First-principles data

An In atom (bonded to 4 O; to 5 O without the defect; 2.55 Å from the defect) at an O vacancy (charge 0; the missing O was bonded to 1 In and 2 Zn; nearest metals Zn at 1.7 Å, Zn at 1.7 Å, In at 2.5 Å, Ga at 3.6 Å and Zn at 3.6 Å) in amorphous InGaZnO4 quenched at 270 K/ps was studied in LAK on r2SCAN geometries (remark: such values missed their lab check, which had only other elements; a learned potential made the glass), where its quadrupole coupling C_Q of ¹¹⁵In equals -315 MHz.
Within HSE06 ΔSCF, an In atom (bonded to 5 O at 2.08 to 2.33 Å; 3.6 Å into the amorphous InGaZnO4 from the interface) in a stack of atomistic model 2 of the all-amorphous SiO2-on-InGaZnO4 stack (remark: atoms' shifts narrowly missed their lab check; one small model of the interface) is found to have a core-level In 3d binding-energy shift (relative to the mean line inside the amorphous InGaZnO4) of 0.25 eV.
sphalerite-type Al0.67Sc0.33N with Mg and Hf occupying 2.08% and 2.08% of the cation sublattice, respectively (cell and ions relaxed to zero stress, single Al30Sc16HfMgN48 SQS cell) was studied in DFT-LDA (remark: the same calculation in HSE06 missed its lab check), where its calculated band gap (counting any defect levels) equals 2.6 eV.
The reaction Mo(CO)6 → Mo(CO)5* + CO on Si(100)-(2×1):H with one H per dimer atom (A = 1.18 nm², P = 10 Pa) was studied in transition-state theory on rev-vdW-DF2//r2SCAN+rVV10 (remark: this method missed its lab check on sticking probabilities), where its log10 of the net rate per site in s⁻¹, ignoring competing reactions (150 °C) equals -12.5, its log10 of the net rate per site in s⁻¹, ignoring competing reactions (250 °C) equals -9.9, its log10 of the net rate per site in s⁻¹, ignoring competing reactions (350 °C) equals -8.2 and its log10 of the net rate per site in s⁻¹, ignoring competing reactions (450 °C) equals -6.9.
wurtzite AlN co-doped with Zn (12.5% of cation sites) and Ge (12.5% of cation sites) (cell and ions relaxed to zero stress, single Al36Zn6Ge6N48 SQS cell) was studied in r2SCAN+rVV10, where its mean Bader charge of Al equals 2.50 e, its mean Bader charge of Ge equals 2.07 e, its mean Bader charge of Zn equals 1.11 e and its mean Bader charge of N equals -2.27 e.
O-vacancy defect in an a-Ga-Zn-O film composition of Ga:Zn = 2:1 (atomic) (independent structural model 6 with 168 atoms) was studied in HISS + transition-state theory with r2SCAN prefactors (remark: a learned potential made the glass; not checked against measurements; the highest saddle's energy is only estimated), where its log10 of the defect's diffusivity in cm²/s (charge +2, at 100 °C) equals -20.4, its log10 of the defect's diffusivity in cm²/s (charge +2, at 200 °C) equals -16.3, its log10 of the defect's diffusivity in cm²/s (charge +2, at 300 °C) equals -13.6 and its log10 of the defect's diffusivity in cm²/s (charge +2, at 400 °C) equals -11.8.
The reaction N-H* + Mo(NtBu)2(NMe2)2 → N-Mo(NtBu)(NHtBu)(NMe2)2* (Mo(NtBu)2(NMe2)2 = bis(tert-butylimido)bis(dimethylamido)molybdenum) on AlN(0001) with 3/4 ML NH2 and 1/4 ML NH3 on the top-layer Al atoms (A = 1.00 nm², P = 10 Pa) was studied in transition-state theory on rev-vdW-DF2//r2SCAN+rVV10 (remark: this method missed its lab check on sticking probabilities; a lower path may exist; crowded by its periodic images; the polar slab has an unscreened field; the saddle may be that of another motion; with estimated vibrations), where its log10 of the rate constant of the reaction from the adsorbed state in s⁻¹ (250 °C) equals -10.9.
Within transition-state theory on rev-vdW-DF2//r2SCAN+rVV10, the reaction Ru(C6H6)(chd) → Ru(C6H6)* + chd (Ru(C6H6)(chd) = (benzene)(1,3-cyclohexadiene)ruthenium) at a full inhibitor layer of acetic acid (bound by AcOH + NH2* → C2H3O2* + NH3; 4.3 per nm²) on amorphous Si3N4 surface with 4.3 NH2 nm⁻² and 4.3 NH nm⁻² (A = 1.16 nm², P = 10 Pa) (remark: not checked against measurements; from a constrained structure, not a true saddle; its edge-sharing tetrahedra may be unusually reactive; one patch of a glass that a learned potential made; the constraint may raise the top; the slab has a lower form; the true top may be higher; with estimated vibrations) is found to have a log10 of the rate constant of the reaction from the adsorbed state in s⁻¹ (250 °C) of -24.1.
Within HSE06 hybrid DFT, Al6Re [Cmcm] (r2SCAN cell and atomic positions, with c > a > b) is found to have a ballistic conductance per area (across the (111) plane) of 0.246 ×10¹⁵ S/m².
Within TASK on r2SCAN geometries, ZnO (space group P6_3mc) doped with 5.9×10²⁰ cm⁻³ of Zr replacing 1.39% of the Zn atoms (periodic dopants in the neutral charge state, lattice vectors of the r2SCAN-relaxed undoped host, spin-orbit effects omitted) (remark: not checked against measurements) is found to have a mean energy of the Zr d level in the conduction band (above the valence band edge) of 4.47 eV, a bottom of the Zr d level in the conduction band (above the valence band edge) of 4.40 eV, a top of the Zr d level in the conduction band (above the valence band edge) of 4.57 eV, a filling of the Zr d level in the conduction band of 0.0 % and a share on Zr of the Zr d level in the conduction band of 70 %.
An In atom (neighbours O at 2.15, 2.16, 2.22 and 2.23 Å; nearest metal Zn at 2.93 Å; 1.97 Å from the defect) with the most spin in its sphere at an O vacancy (charge +1; the missing O was bonded to 3 In; nearest metals In at 2.0 Å, In at 2.0 Å, In at 2.2 Å, Zn at 3.2 Å and Zn at 3.2 Å) in amorphous In-Zn oxide (In:Zn = 1:5) was studied in r2SCAN meta-GGA (remark: a learned potential made the glass; it may ionize in a larger cell; this form is never the stable one in HSE06), where its net s spin on the atom (in its PAW sphere) equals 0.074 electrons, its net p spin on the atom (in its PAW sphere) equals 0.053 electrons and its net d spin on the atom (in its PAW sphere) equals 0.005 electrons.
The band of the scissor of NH2 bonded to Hf and N (one mode per cell) at the reacting site after the step O-HfCl3* + N2H4 → O-HfCl2(NHNH2)* + HCl (earlier: HfCl4 binds at O-H and loses Cl as HCl) on α-cristobalite SiO2(101) with 4.9 single silanols per nm² (1.6 nm² cell) was studied in r2SCAN+rVV10 (remark: such values missed their lab check in r2SCAN+rVV10; the product may have lower forms), where its harmonic wavenumber equals 1631 cm-1 and its harmonic wavenumber with D in place of H equals 1200 cm-1.